Relaxed structures from a DFT study of NH2NH adsorbed on Ru(0001) precovered with 5.9 Cl per nm²

They can include metastable forms and reference structures, such as a clean host or a free molecule. Learned potentials proposed many of the starting structures, and made any amorphous part.

A slab (Cl6H3N2Ru64), relaxed in rev-vdW-DF2 with the first 32 atoms held:
75
Lattice="10.8425 0 0 -5.4212 9.3898 0 0 0 22.5" pbc="T T F"
Ru 0 1.565 6
Ru 2.711 1.565 6
Ru 5.421 1.565 6
Ru 8.132 1.565 6
Ru -1.355 3.912 6
Ru 1.355 3.912 6
Ru 4.066 3.912 6
Ru 6.777 3.912 6
Ru -2.711 6.26 6
Ru 0 6.26 6
Ru 2.711 6.26 6
Ru 5.421 6.26 6
Ru -4.066 8.607 6
Ru -1.355 8.607 6
Ru 1.355 8.607 6
Ru 4.066 8.607 6
Ru 1.355 0.783 8.138
Ru 4.066 0.783 8.138
Ru 6.777 0.783 8.138
Ru 9.487 0.783 8.138
Ru 0 3.13 8.138
Ru 2.711 3.13 8.138
Ru 5.421 3.13 8.138
Ru 8.132 3.13 8.138
Ru -1.355 5.477 8.138
Ru 1.355 5.477 8.138
Ru 4.066 5.477 8.138
Ru 6.777 5.477 8.138
Ru -2.711 7.825 8.138
Ru 0 7.825 8.138
Ru 2.711 7.825 8.138
Ru 5.421 7.825 8.138
Ru 5.427 1.548 10.265
Ru 0.01 1.56 10.28
Ru 2.71 1.558 10.265
Ru 8.141 1.561 10.265
Ru -1.345 3.909 10.287
Ru 1.356 3.898 10.285
Ru 4.066 3.915 10.268
Ru 6.793 3.914 10.264
Ru -2.706 6.25 10.273
Ru -0.004 6.244 10.267
Ru 2.713 6.254 10.265
Ru 5.423 6.255 10.261
Ru -4.065 8.615 10.281
Ru -1.353 8.611 10.275
Ru 1.36 8.604 10.27
Ru 4.066 8.604 10.263
Ru 4.039 0.777 12.338
Ru 6.781 0.797 12.32
Ru 9.5 0.756 12.315
Ru 2.731 3.141 12.329
Ru 5.438 3.106 12.292
Ru 8.124 3.11 12.317
Ru -1.39 5.489 12.34
Ru 1.372 5.492 12.317
Ru 4.094 5.484 12.32
Ru 6.734 5.482 12.321
Ru -2.694 7.775 12.321
Ru 0.022 7.826 12.311
Ru 2.695 7.811 12.316
Ru 5.404 7.829 12.31
Ru -0.012 3.157 12.362
Ru 1.4 0.768 12.453
N 2.846 1.054 14.016
Cl 6.839 2.231 14.288
Cl 1.479 7.045 14.277
Cl 5.228 9.28 14.297
N 2.816 2.453 14.374
Cl 5.322 5.347 14.398
Cl -2.03 6.753 14.406
Cl -0.181 3.409 14.697
H 2.809 0.437 14.841
H 1.942 2.705 14.879
H 3.656 2.727 14.904

A slab (Cl6H3N2Ru64), relaxed in rev-vdW-DF2 with the first 32 atoms held:
75
Lattice="10.8425 0 0 -5.4212 9.3898 0 0 0 22.5" pbc="T T F"
Ru 0 1.565 6
Ru 2.711 1.565 6
Ru 5.421 1.565 6
Ru 8.132 1.565 6
Ru -1.355 3.912 6
Ru 1.355 3.912 6
Ru 4.066 3.912 6
Ru 6.777 3.912 6
Ru -2.711 6.26 6
Ru 0 6.26 6
Ru 2.711 6.26 6
Ru 5.421 6.26 6
Ru -4.066 8.607 6
Ru -1.355 8.607 6
Ru 1.355 8.607 6
Ru 4.066 8.607 6
Ru 1.355 0.783 8.138
Ru 4.066 0.783 8.138
Ru 6.777 0.783 8.138
Ru 9.487 0.783 8.138
Ru 0 3.13 8.138
Ru 2.711 3.13 8.138
Ru 5.421 3.13 8.138
Ru 8.132 3.13 8.138
Ru -1.355 5.477 8.138
Ru 1.355 5.477 8.138
Ru 4.066 5.477 8.138
Ru 6.777 5.477 8.138
Ru -2.711 7.825 8.138
Ru 0 7.825 8.138
Ru 2.711 7.825 8.138
Ru 5.421 7.825 8.138
Ru 0.005 1.543 10.274
Ru 2.705 1.559 10.268
Ru 5.429 1.56 10.262
Ru 8.137 1.562 10.283
Ru -1.363 3.903 10.266
Ru 1.365 3.9 10.263
Ru 4.07 3.909 10.271
Ru 6.784 3.907 10.264
Ru 5.426 6.244 10.272
Ru -2.704 6.251 10.263
Ru -0.004 6.261 10.262
Ru 2.719 6.258 10.265
Ru -4.057 8.63 10.289
Ru -1.344 8.601 10.267
Ru 1.36 8.602 10.271
Ru 4.062 8.609 10.28
Ru 6.76 0.729 12.324
Ru 4.023 0.786 12.315
Ru 9.511 0.783 12.33
Ru 2.722 3.148 12.33
Ru 5.455 3.14 12.322
Ru 8.093 3.129 12.339
Ru -0.009 3.153 12.299
Ru -1.335 5.459 12.315
Ru 1.339 5.468 12.299
Ru 4.044 5.486 12.327
Ru 6.795 5.487 12.312
Ru -2.709 7.784 12.314
Ru 0.013 7.841 12.332
Ru 2.718 7.781 12.333
Ru 5.443 7.806 12.3
Ru 1.362 0.791 12.523
N 2.856 1.057 14.012
Cl -0.032 4.721 14.282
Cl -3.864 6.984 14.304
N 2.811 2.453 14.389
Cl 6.742 3.131 14.4
Cl 3.455 6.616 14.394
Cl 0.583 8.949 14.413
Cl -0.233 0.795 14.457
H 2.865 0.435 14.835
H 3.666 2.726 14.893
H 1.974 2.662 14.955

A slab (Cl6H3N2Ru64), relaxed in rev-vdW-DF2 with the first 32 atoms held:
75
Lattice="10.8425 0 0 -5.4212 9.3898 0 0 0 22.5" pbc="T T F"
Ru 0 1.565 6
Ru 2.711 1.565 6
Ru 5.421 1.565 6
Ru 8.132 1.565 6
Ru -1.355 3.912 6
Ru 1.355 3.912 6
Ru 4.066 3.912 6
Ru 6.777 3.912 6
Ru -2.711 6.26 6
Ru 0 6.26 6
Ru 2.711 6.26 6
Ru 5.421 6.26 6
Ru -4.066 8.607 6
Ru -1.355 8.607 6
Ru 1.355 8.607 6
Ru 4.066 8.607 6
Ru 1.355 0.783 8.138
Ru 4.066 0.783 8.138
Ru 6.777 0.783 8.138
Ru 9.487 0.783 8.138
Ru 0 3.13 8.138
Ru 2.711 3.13 8.138
Ru 5.421 3.13 8.138
Ru 8.132 3.13 8.138
Ru -1.355 5.477 8.138
Ru 1.355 5.477 8.138
Ru 4.066 5.477 8.138
Ru 6.777 5.477 8.138
Ru -2.711 7.825 8.138
Ru 0 7.825 8.138
Ru 2.711 7.825 8.138
Ru 5.421 7.825 8.138
Ru 5.427 1.548 10.265
Ru 0.01 1.56 10.279
Ru 2.71 1.558 10.265
Ru 8.141 1.561 10.265
Ru -1.345 3.909 10.287
Ru 1.356 3.898 10.285
Ru 4.066 3.915 10.268
Ru 6.793 3.914 10.264
Ru -2.706 6.249 10.273
Ru -0.004 6.244 10.267
Ru 2.713 6.254 10.265
Ru 5.423 6.254 10.261
Ru -4.065 8.615 10.281
Ru -1.353 8.611 10.275
Ru 1.36 8.604 10.27
Ru 4.066 8.604 10.263
Ru 4.039 0.775 12.338
Ru 6.78 0.797 12.32
Ru 9.501 0.756 12.316
Ru 2.731 3.14 12.329
Ru 5.438 3.105 12.292
Ru 8.123 3.109 12.318
Ru -1.39 5.489 12.34
Ru 1.371 5.491 12.317
Ru 4.094 5.483 12.32
Ru 6.734 5.482 12.321
Ru -2.694 7.775 12.321
Ru 0.022 7.826 12.312
Ru 2.695 7.811 12.316
Ru 5.404 7.829 12.31
Ru -0.012 3.157 12.362
Ru 1.4 0.768 12.452
N 2.845 1.052 14.015
Cl 6.839 2.23 14.288
Cl 1.473 7.049 14.277
Cl 5.227 9.277 14.298
N 2.816 2.451 14.374
Cl 5.317 5.344 14.399
Cl -2.041 6.747 14.406
Cl -0.181 3.408 14.698
H 2.806 0.436 14.839
H 1.941 2.705 14.876
H 3.655 2.724 14.904

A slab (Cl6H3N2Ru64), relaxed in rev-vdW-DF2 with the first 32 atoms held:
75
Lattice="10.8425 0 0 -5.4212 9.3898 0 0 0 22.5" pbc="T T F"
Ru 0 1.565 6
Ru 2.711 1.565 6
Ru 5.421 1.565 6
Ru 8.132 1.565 6
Ru -1.355 3.912 6
Ru 1.355 3.912 6
Ru 4.066 3.912 6
Ru 6.777 3.912 6
Ru -2.711 6.26 6
Ru 0 6.26 6
Ru 2.711 6.26 6
Ru 5.421 6.26 6
Ru -4.066 8.607 6
Ru -1.355 8.607 6
Ru 1.355 8.607 6
Ru 4.066 8.607 6
Ru 1.355 0.783 8.138
Ru 4.066 0.783 8.138
Ru 6.777 0.783 8.138
Ru 9.487 0.783 8.138
Ru 0 3.13 8.138
Ru 2.711 3.13 8.138
Ru 5.421 3.13 8.138
Ru 8.132 3.13 8.138
Ru -1.355 5.477 8.138
Ru 1.355 5.477 8.138
Ru 4.066 5.477 8.138
Ru 6.777 5.477 8.138
Ru -2.711 7.825 8.138
Ru 0 7.825 8.138
Ru 2.711 7.825 8.138
Ru 5.421 7.825 8.138
Ru 0 1.565 10.267
Ru 2.719 1.561 10.275
Ru 5.418 1.552 10.266
Ru 8.144 1.553 10.264
Ru -1.349 3.907 10.266
Ru 1.355 3.892 10.27
Ru 4.068 3.906 10.261
Ru 6.782 3.915 10.263
Ru -2.709 6.253 10.264
Ru -0.002 6.28 10.3
Ru 2.723 6.266 10.274
Ru 5.43 6.255 10.27
Ru -4.065 8.604 10.26
Ru -1.339 8.6 10.263
Ru 1.354 8.588 10.275
Ru 4.072 8.606 10.282
Ru 1.325 0.792 12.323
Ru 4.061 0.797 12.335
Ru 6.785 0.806 12.304
Ru 9.528 0.78 12.335
Ru -0.032 3.147 12.33
Ru 2.723 3.139 12.318
Ru 5.438 3.116 12.308
Ru 8.114 3.114 12.302
Ru -1.359 5.425 12.327
Ru 4.063 5.448 12.315
Ru 1.381 5.451 12.294
Ru 6.766 5.492 12.332
Ru -2.662 7.825 12.304
Ru 2.687 7.834 12.327
Ru 5.445 7.775 12.326
Ru -0.008 7.826 12.536
N -1.515 8.078 14.013
Cl 6.729 2.372 14.285
Cl 2.833 4.558 14.293
N 3.952 0.085 14.393
Cl 0.034 0.701 14.397
Cl -0.713 4.38 14.407
Cl 6.097 6.521 14.414
Cl 1.571 7.86 14.454
H -1.52 7.453 14.832
H 3.096 0.358 14.896
H 4.787 0.287 14.963
